According to r²SCAN+rVV10, the Au$_\text{Mg}$ defect in ordered Mg$_{0.75}$Cd$_{0.25}$Te [No. 215] (ordered alloy) (remark: this charge state isn't settled) has a nearest-neighbour Au–Te distance, charge state +1 of 2.70 Å and a distance of the Au atom from the lattice site, charge +1 of 0.16 Å.